crystal	symmetry	case	theory	remark	result
GaAl3P4	P-43m	Cd on Al's site, an ordered alloy	HSE06	not converged with the cell's size; not checked against measurements	PL FWHM (300 K, electron capture, initial charge 0) 0.27 eV
InAl7N8	Cm	Ce on Al's site, an ordered alloy, on the 2a site with 4 N neighbours at a mean 1.91 Å	DD-RSH-CAM	not checked against measurements	spectral width of the emission at T = 300 K (h⁺ capture, initial q = 0) 0.65 eV
monoclinic ordered Sc₀.₁₂₅Al₀.₈₇₅N	Cm, no. 8	Al-site Ca, an ordered alloy, on the 2a site with 4 N neighbours at a mean 1.91 Å	DD-RSH-CAM	this method missed its lab check on levels	PL FWHM (300 K, electron capture, initial charge 0) 0.63 eV
In3AlAs4	P-43m	Li on Al's site, an ordered alloy	DD-RSH-CAM	not converged with the cell's size	PL FWHM (300 K, electron capture, initial charge -1) 0.33 eV
orthorhombic ordered Mg₀.₅Zn₀.₅O	Pmc2₁, no. 26	N interstitial, an ordered alloy	HSE06	a lower state may be missing; this method missed its lab check on levels	spectral width of the emission at T = 300 K (h⁺ capture, initial q = 0) 0.84 eV